DFT results

With PET-OMat-S (machine-learned potential), we obtain for 2H-Si0.5Ge0.5 an energy relative to the Cm structure of 16.04 meV/atom.